AlGaIr₂Ca₂ (No. 15), point defect Ag_Ir, 1 in 8; r²SCAN (remark: doubtful); substitution energy 1.09 eV
ScRhCoIn (F-43m); GGA-PBEsol; elastic constant C44 88.08 GPa; Poisson's ratio (Hill average) 0.295; longitudinal speed of sound in a polycrystal 5.438 km/s; transverse speed of sound in a polycrystal 2.930 km/s; elastic Debye temperature 392.7 K
BiSb5Se2Te7 (P3m1), As substituting for Se (3-fold site), 1 in 6; rVV10 (remark: doubtful); substitution energy 0.79 eV
NiFe₃B₄ (No. 44); PET-OMat-S (machine-learned potential); volume 8.0 Å³ per atom
CrInS₃, free-standing 2D crystal; vdW-DF2; electron affinity 5.18 eV
ZrRu2Ge2 (I4/mmm); MS-PBEl; density of states within about 0.4 eV of the Fermi level 0.416 states/eV per atom
FeCo (No. 187), point defect Ru_Fe, 1 in 18; r²SCAN; density of states within about 0.4 eV of the Fermi level 0.988 states/eV per atom; spin polarisation near the Fermi level -70.37 %; largest spin moment on one atom 2.828 μB
CaYLuO4 (Cmc21); r²SCAN; energy of mixing from CaLu2O4 and CaY2O4 in the Cmcm structure 0.889 meV/atom
TaScBa₂O₆ (No. 123), point defect Va_O× (next to 2 Ta), 40-atom cell, from the pure elements; MACE-MPA-0 (machine-learned potential); formation energy 6.47 eV
BiAg₄Ba₂As₃ (No. 115), point defect Krᵢ×, 30-atom cell, from the pure elements; r²SCAN+SOC (remark: doubtful: it includes the strain energy of another functional's geometry); formation energy 3.81 eV
PdLa₂O₂ (No. 139); DFT-LDA (remark: doubtful: it includes the strain energy of another functional's geometry); formation energy -2.62 eV per atom
Ge (No. 96), point defect Re_Ge (site 1 of 2), 1 in 48; HSE; net spin moment of the cell 1 μB; largest spin moment on one atom 0.817 μB
LiNbO3-type TiMgO₃ (No. 161), point defect Br_O, 1 in 24; DD-RSH-CAM; computed gap between filled and empty levels 3.709 eV; net spin moment of the cell 1 μB; largest spin moment on one atom 0.877 μB
PdBa₆N (No. 12), point defect Va_Ba× (14-fold site), 32-atom cell; HSE; density of states within about 0.4 eV of the Fermi level 0.812 states/eV per atom
(110) MoAs₂ surface (No. 36), 9.3 Å film; r²SCAN; work function 4.93 eV
(100) RhRuTaGe surface (No. 119), 8.0 Å film; r²SCAN+D3(BJ); surface energy 2.91 J/m²
Ge₂PtS₂Te₂ (No. 12), free-standing 2D crystal, 2 layers; r²SCAN+D3(BJ); electron affinity 5.07 eV
(110) cubic ZnTe surface, 4.3 Å film; PET-OMat-S (machine-learned potential); surface energy 0.18 J/m²; vs experiment: surface energy = 0.56 J/m² ((110) face, fracture energy, fracture experiments)
Ga₃AlZn₂Se₈ (No. 166); GAM; computed band gap 0.19 eV
Ni₇Zr₄Ge₆ (No. 229), point defect Va_Zr×, 34-atom cell, from the pure elements; r²SCAN+rVV10; formation energy 3.06 eV
(11-20) RbGeVCl₆ surface (No. 149), 6.5 Å film; HLE16; magnetic moment 0.22 μB per atom
RbLiSnBrCl5 (P1); SCAN (remark: doubtful: it includes the strain energy of another functional's geometry); formation energy -1.58 eV per atom
SnTiZr₂Te₈ (No. 10), free-standing 2D crystal, 2 layers; DFT-LDA; work function 5.31 eV
(010) TiZrGe₂O₈ surface (No. 35), 9.8 Å film; HSE; computed band gap 2.96 eV